Simulation summary

r²SCAN gives Na2MnO2 (C2/c) a Neel temperature of 292 K, a mean field temperature of 471 K, a Curie Weiss temperature of -459 K, a magnon bandwidth of 53 meV and a fastest magnon speed of 16 km/s. r²SCAN+rVV10 gives C2H7NO2S (P21/c) a mean electron effective mass of 0.90 m_e. r²SCAN predicts that Zn4Ti3 (P63/m) has an electrons per atom (filled shells, Ti 3d) of 3.2, a band centre from the Fermi level (filled shells, Ti 3d) of -1.35 eV, an electrons per atom (filled shells, Zn 3d) of 9.9 and a band centre from the Fermi level (filled shells, Zn 3d) of -7.37 eV. r²SCAN gives Ru2WV5 (I4/mmm) a bulk modulus of 253 GPa. r²SCAN+rVV10 predicts that Cs2TlCaCl5 (P4/mmm) has a hole mass (in the ab plane) of 1.2 m_e and a hole mass (along c) of 2.2 m_e. r²SCAN gives PtLaCa2O6 (P21/c) a states at the Fermi level of 0.33 per eV per atom. r²SCAN+rVV10 predicts that Pa2InNa3Te6 (C2/m) has a mean Bader basin volume (Na) of 10.4 Å³, a mean Bader basin volume (In) of 28.3 Å³, a mean Bader basin volume (Pa) of 23.9 Å³ and a mean Bader basin volume (Te) of 48.0 Å³. r²SCAN gives Sc8CS3 (R-3m) a reflectance (450 nm) of 38 %, a reflectance (550 nm) of 40 %, a reflectance (633 nm) of 45 % and a reflectance (650 nm) of 46 %. r²SCAN shifted to the HSE06 gap gives MgTiF6 (R-3) a refractive index at long wavelengths of 1.50, an electronic permittivity of 2.25, a refractive index at 589 nm of 1.51, a birefringence at long wavelengths of 0.001, a birefringence at 589 nm of 0.001 and a Abbe number of 49. r²SCAN+rVV10 gives Rb2ErPuTe4 (P2/m) a mean electron effective mass of 12.00 m_e. r²SCAN predicts that Ga2Ag3Mg3 (P-62m) has a plasma frequency of 5.98 eV, a rms Fermi velocity of 10.2 ×10⁵ m/s, a resistivity times mean free path of 14.8 ×10⁻¹⁶ Ω m², a lowest plasma frequency of 5.11 eV, a highest plasma frequency of 7.43 eV and a resistivity times mean free path along best axis of 10.5 ×10⁻¹⁶ Ω m². r²SCAN predicts that Al2FeZr3Hf3 (P-62m) has a quadrupole coupling size (Zr) of 37.4 MHz, a highest NQR line (Zr) of 10.9 MHz, a field gradient Vzz (Fe) of 7.80 ×10²¹ V/m², a field gradient's asymmetry (Fe) of 0.00, a field gradient Vzz (Al) of 3.03 ×10²¹ V/m² and a field gradient's asymmetry (Al) of 0.01.